DFT-PBE run on hexagonal VCo₂Au [P6₃mc, #186] finished: calculated E_g sampled on the k-grid (possibly larger than the full-zone gap, set to 0 when less than 0.1 eV) = 0.00 eV